First-principles data

Formula  Symmetry  observed  Functional  Remark  Result
cubic EuF₂  -  -  r²SCAN+rVV10  the magnetic order is undecided  largest atomic moment 6.77 μB; magnetisation 1.69 T; size of the spin polarisation at Fermi level 100 %; lead of parallel spins over the best other order 1 meV per magnetic atom
lithium manganese tungsten fluoride (LiMnWF₆)  P4̄2₁m, No. 113  -  r²SCAN+U  -  largest atomic moment 4.21 μB; magnetisation 0.00 T; lead of parallel spins over the best other order -6 meV per magnetic atom
barium manganese tantalum oxide (Ba₂MnTaO₆)  I4/mmm, No. 139  -  PBE  -  largest atomic moment 3.11 μB; magnetisation 0.00 T; lead of parallel spins over the best other order -20.9 meV per magnetic atom
europium vanadium iodide (Eu₂VI₆)  R3̄, No. 148  -  PBE  -  largest atomic moment 6.90 μB; magnetisation 0.48 T; lead of parallel spins over the best other order 0.0 meV per magnetic atom
U₆Ni₆Sb₅As₃  R3, No. 146  -  r²SCAN+rVV10  -  largest atomic moment 1.97 μB; magnetisation 0.36 T; lead of parallel spins over the best other order 6 meV per magnetic atom
FeAs₃O₆  R3c, No. 161  -  r²SCAN+U  the magnetic order is undecided  largest atomic moment 4.01 μB; magnetisation 0.00 T; lead of parallel spins over the best other order 0.0 meV per magnetic atom
potassium manganese fluoride (KMnF₄)  I4̄, No. 82  KMnF4 (P21/c): ordered moment = 3.06 μB (for Mn, low temperature, neutron diffraction)  PBE  -  largest atomic moment 3.15 μB; magnetisation 0.45 T; lead of parallel spins over the best other order 13 meV per magnetic atom
NiV2O6  C2/c  -  r²SCAN+U  the magnetic order is undecided  largest atomic moment 1.69 μB; magnetisation 0.20 T; lead of parallel spins over the best other order 0.0 meV per magnetic atom
vanadium iron boride (V₃FeB₂)  Pmm2, No. 25  -  r²SCAN  -  largest atomic moment 2.51 μB; magnetisation 0.19 T; size of the spin polarisation at Fermi level 25 %
titanium chloride (TiCl₃)  Cmcm, No. 63  -  PBE  -  largest atomic moment 0.55 μB; magnetisation 0.00 T; size of the spin polarisation at Fermi level 0.0 %; lead of parallel spins over the best other order -6 meV per magnetic atom
lanthanum manganese iron oxide (La₂MnFeO₆)  P2₁/c, No. 14  -  r²SCAN+U  -  largest atomic moment 3.91 μB; magnetisation 0.00 T; lead of parallel spins over the best other order -84 meV per magnetic atom
FePO3F  Cmc21  -  r²SCAN+U  -  largest atomic moment 3.41 μB; magnetisation 0.00 T; lead of parallel spins over the best other order -3 meV per magnetic atom
manganese zirconium sulfide (Mn₇Zr₂S₁₁)  C2/m, No. 12  -  r²SCAN+rVV10  the magnetic order is undecided  largest atomic moment 4.29 μB; magnetisation 0.15 T; lead of parallel spins over the best other order -90 meV per magnetic atom
calcium chromium fluoride (CaCrF₅)  C2/c, No. 15  -  r²SCAN+U+rVV10  -  largest atomic moment 2.37 μB; magnetisation 0.00 T; lead of parallel spins over the best other order -2 meV per magnetic atom
cubic double perovskite Ba₂CaOsO₆  -  -  r²SCAN  -  largest atomic moment 0.90 μB; magnetisation 0.16 T; size of the spin polarisation at Fermi level 100 %; lead of parallel spins over the best other order 13 meV per magnetic atom
magnesium manganese oxide (MgMn₂O₄)  Imma, No. 74  MgMn2O4 (phase not stated): saturation moment per atom = 0.029 μB (4.2 K, approximate)  r²SCAN+U  -  largest atomic moment 3.92 μB; magnetisation 0.00 T; lead of parallel spins over the best other order -13 meV per magnetic atom
Y₁₂Pd₂Pb₃ intermetallic  I4/mmm, No. 139  -  r²SCAN  -  largest atomic moment 0.03 μB; magnetisation 0.02 T; size of the spin polarisation at Fermi level 11 %
FeO(OH)  Pca21  FeO(OH) (α (goethite), Pnma): ordered moment = 4 μB (for Fe); FeO(OH) (α, goethite, Pnma): saturation magnetisation = 0.0025 T (298 K, approximate, weak ferromagnetism of antiferromagnet)  r²SCAN+rVV10  -  largest atomic moment 3.76 μB; magnetisation 0.00 T; lead of parallel spins over the best other order -255 meV per magnetic atom
NiMn2Se4  C2/m  -  r²SCAN+rVV10  -  largest atomic moment 3.84 μB; magnetisation 0.52 T; size of the spin polarisation at Fermi level 93 %; lead of parallel spins over the best other order -24.4 meV per magnetic atom
VMn₂Zn intermetallic  Fm3̄m, No. 225  -  PBEsol  -  largest atomic moment 1.95 μB; magnetisation 0.71 T; size of the spin polarisation at Fermi level 65 %
strontium niobium molybdenum oxide (Sr₂NbMoO₆)  P2₁/c, No. 14  -  r²SCAN+U  -  largest atomic moment 1.64 μB; magnetisation 0.00 T; lead of parallel spins over the best other order -50 meV per magnetic atom
manganese indium oxide (Mn₇InO₁₂)  Im3̄, No. 204  -  r²SCAN  -  largest atomic moment 3.34 μB; magnetisation 1.57 T; size of the spin polarisation at Fermi level 31 %; lead of parallel spins over the best other order 53 meV per magnetic atom
calcium manganese osmium oxide (Ca₂MnOsO₆)  P2₁/m, No. 11  -  r²SCAN  -  largest atomic moment 3.16 μB; magnetisation 0.00 T; size of the spin polarisation at Fermi level 0.0 %
K₇Mn₂O₆I₃  Cm, No. 8  -  r²SCAN  -  largest atomic moment 2.41 μB; magnetisation 0.00 T; lead of parallel spins over the best other order -155 meV per magnetic atom